Simulation summary

## AlN (wurtzite), Mg content 8.33% and Si content 8.33% of cation sites, (0001) film, in-plane biaxial strain -2%, a single quasi-random Al40Mg4Si4N48 configuration
DFT (PBEsol) results
remark: not checked against measurements
longitudinal sound speed along c at open circuit: 11.06 km/s

## wurtzite ZnO with Li on 16.7% of the cation sites and Y on 16.7% of the cation sites, stress-free, one quasi-random Zn32Li8Y8O48 cell
DFT (r2SCAN) results
remark: not checked against measurements
longitudinal sound speed along c at open circuit: 5.85 km/s

## wurtzite AlN doped with 33.3% In on the cation sites, (0001) film, in-plane biaxial strain +2%, a single quasi-random Al32In16N48 configuration
r²SCAN+rVV10 results
remark: not checked against measurements
longitudinal sound speed along c at open circuit: 8.13 km/s

## wurtzite GaN doped with 8.33% Fe on the cation sites, σ = 0, single SQS configuration, Ga44Fe4N48
hybrid DFT (HSE06) results
remark: not checked against measurements
longitudinal sound speed along c at open circuit: 8.08 km/s

## wurtzite GaN doped with 25% Sc on the cation sites, σ = 0, single SQS configuration, Ga36Sc12N48
DFT-LDA results
remark: not checked against measurements
longitudinal sound speed along c at open circuit: 7.27 km/s

## wurtzite AlN doped with 16.7% Dy on the cation sites, σ = 0, single SQS configuration, Al40Dy8N48
DFT (r2SCAN) results
longitudinal sound speed along c at open circuit: 8.39 km/s

## wurtzite AlN doped with 8.33% Ga on the cation sites, σ = 0, single SQS configuration, Al44Ga4N48
r²SCAN+rVV10 results
longitudinal sound speed along c at open circuit: 10.82 km/s

## ZnO (wurtzite), Li content 25% and B content 25% of cation sites, σ = 0, single SQS configuration, Zn24Li12B12O48
DFT-LDA results
remark: not checked against measurements
longitudinal sound speed along c at open circuit: 5.17 km/s